clean (0001) surface of ruthenium, reaction Ru(chd)(CO)3 → C9H7O3Ru* + H* (by C-H scission; Ru(chd)(CO)3 = tricarbonyl(1,3-cyclohexadiene)ruthenium), 1.01 nm² cell / RPBE//r²SCAN+rVV10 (remark: not checked against measurements) / reaction energy to the adsorbed products, relative to the separated reactants: -0.39 eV
surface reaction OSiO_ads → SiO_ads + O_ads on single-crystal Mo(321) / optB88-vdW//rev-vdW-DF2 (remark: not checked against measurements) / ΔE of reaction with adsorbates at infinite separation: -0.81 eV